Computed values

1. gaseous Ge(NH2)2, name: diamidogermanium: ωB97X-D3(BJ) Hirshfeld atomic charge of Ge 0.24 e, Hirshfeld fragment charge of each amide (NH2) ligand -0.12 e
2. non-crystalline In-Zn oxide of metal composition In:Zn = 1:1, In atom (bonded to 5 O and 1 H; to 6 O without the defect; 1.97 Å from the defect) at an O vacancy holding one H (charge +1; as H on metal; the missing O was bonded to 1 In and 3 Zn; nearest metals Zn at 1.7 Å, In at 2.2 Å, Zn at 2.4 Å, Zn at 2.5 Å and In at 3.3 Å): r2SCAN meta-GGA (remark: not checked against measurements; a learned potential made the glass; without the cell's charged background, about 0.2 eV higher per unit of positive charge; with the core hole its sign may differ) initial-state chemical shift of the In 1s binding energy from its mean in the defect-free film 0.29 eV, In 1s binding energy shift in the initial-state approximation, relative to the same atom without the defect 0.24 eV
3. OH-terminated α-Al2O3(0001) with a bridging OH density of 15.3 nm⁻², ordered monolayer of the aminosilane C6H17NSi (O-H* + R-SiMe2(NMe2) → O-SiMe2R* + HNMe2, R = ethyl), 2.56 molecules per nm², 2 per cell: rev-vdW-DF2 (remark: this kind of calculation missed its lab check) height of the monolayer's topmost atom above that of the uncoated surface, excluding hydrogen atoms 4.2 Å
4. Si-O scission by HF2⁻(aq) in Si(CH3)3-OSi(OH)3 (silylated oxide/low-k cluster model), 3 further explicit waters, etchant at 1 mol/L, associative path: B3LYP-D4/C-PCM (remark: this method missed its lab check) free energy rise between the two structures that determine the ωB97M-V barrier (25 °C) 96.2 kJ/mol
5. H diffusion into the Ru(10-10) surface, 1.4 H atoms/nm², from its most stable site up to 2.15 Å deep to that 2.15 to 4.3 Å deep: RPBE on rescaled rev-vdW-DF2 geometries effective barrier for the overall process, ZPE not included 0.59 eV
6. gas-phase abstraction Pt(MeCp)(CH3)3 + CH3 → Pt(cyclo[C(CH2)CHCHCHCH])(CH3)3 + CH4: ωB97X-D3(BJ) net atomic charge of Pt in the first product by Hirshfeld partitioning 0.49 e, new C–H bond length in the second product 1.10 Å, C–H Mayer bond order in the second product (new bond) 1.00, partial atomic charge of carbon in the second product (Hirshfeld method) -0.17 e
7. Al(CH3CH(CH2)CH3)2(CH3CH(CH3)O) adsorbed on Al-terminated γ-TiAl(110): RPBE//rev-vdW-DF2 (remark: the same calculation in rev-vdW-DF2 missed its lab check; some starts fell apart, so it may be short-lived) E_ad (negative = bound) -0.29 eV, formation energy relative to Al(s), CH4(g), H2O(g) and H2(g) 8.07 eV
8. the gas-phase dissociative electron attachment e⁻ + GaH2F → GaH2 + F⁻: ωB97M-V//ωB97X-D3(BJ) (remark: not checked against measurements) 0 K thermochemical threshold energy 2.31 eV
9. hydroxylated m-ZrO2(-111) with 2.3 terminal OH, 2.3 bridging OH and 2.3 adsorbed H2O per nm², band of the torsion of OH2 bonded to Zr (3 modes per cell), 1.3 nm² cell: GGA-PBEsol (remark: not checked against measurements) I_IR per cell (E ⊥ surface) 41 km/mol
10. H3O⁺-assisted hydrolysis of Si(OSiH3)(OH)2–CH3 (a cluster mimicking low-k organosilica) at the Si–C bond in water, 3 further explicit waters, etchant at 1 mol/L, dissociative path: ωB97M-V/C-PCM//B3LYP-D4 (remark: this method missed its lab check; the change with temperature is unreliable; probably too high, as the hydronium must stay beside the bond) log10 of the Eyring rate constant per bond (s⁻¹) at 80 °C and 1 M etchant -14.5, log10 of the Eyring rate constant per bond (s⁻¹) at 160 °C and 1 M etchant -11.3
11. bare W(110) surface, ordered monolayer of the thiol C12H23F3S (R-SH → RS* + ½ H2, R = 12,12,12-trifluorododecyl), 4.04 molecules per nm², 2 per cell: r²SCAN+rVV10 on rev-vdW-DF2 geometries (remark: not checked against measurements) ΔE_rxn per molecule (vs uncoated surface + gas, negative if favourable) -3.59 eV, substrate work function before coating 5.02 eV
12. the gas-phase dissociative ionization e⁻ + SeH(CF3) → Se(CF3)⁺ + H + 2 e⁻: ωB97M-V//ωB97X-D3(BJ) (remark: not checked against measurements) 0 K thermochemical threshold energy 13.22 eV
13. monoclinic HfO2(-111) hydroxylated to 2.3 bridged and 2.3 terminal OH groups/nm², surface Hf atom (bonded to 6 O, and to Cl of the adsorbate; 1.6 Å below the adsorbate-free surface's top heavy atom; one of 2 alike) beside the adsorbed product of the step O-H* + SiCl4 → O-SiCl3* + HCl, coverage 0.76 per nm²: r²SCAN on r²SCAN+rVV10 geometries (remark: the product may have lower forms) Bader charge on Hf in the ground state 2.64 e, Bader atomic charge q(Hf) in the core-hole final state, hole charge counted 2.77 e
14. amorphous 5:1:3 indium-gallium-zinc oxide, Zn atom (bonded to 4 O; 3.85 Å from the defect) at interstitial H (charge -1; as a hydroxyl; nearest metals In at 2.5 Å, In at 2.6 Å, In at 2.6 Å, In at 2.7 Å and Zn at 3.4 Å): HSE06 on r²SCAN geometries (remark: such values missed their lab check; a learned potential made the glass; it may ionize in a larger cell; metals trap two of the electrons, and in HSE06 such forms are almost never as stable as charge +1; includes a lasting rearrangement of the glass) C_Q(⁶⁷Zn) -22.7 MHz
15. wurtzite-type GaN(0001) capacitor with N-terminated HfN(111) electrodes at zero bias, 8 cation planes thick, rock-salt HfN strained to fit the film, abrupt single-domain model, at the interface that the polarization points toward: r²SCAN+rVV10 (remark: not checked against measurements; an electrode reconstructed) areal density of contacts between gallium in the film and nitrogen in the electrode 11.4 per nm², d_min(Ga_film–N_electrode) 1.93 Å, mean separation of film Ga and electrode N atoms in contact across the interface 1.93 Å, areal density of contacts between gallium in the film and hafnium in the electrode 34.2 per nm², d_min(Ga_film–Hf_electrode) 3.49 Å, mean separation of film Ga and electrode Hf atoms in contact across the interface 3.50 Å
16. cluster of 5 ruthenium atoms on an octahedrally coordinated (1T) HfS2 monolayer, unreacted with the surface: GGA-PBEsol (remark: the same calculation in r2SCAN+rVV10 missed its lab check; a larger cell may hold a lower, longer shape; rests on an intact structure that is metastable against reacting with the surface) energy of the heaped or upright form less the flat-lying form 2.06 eV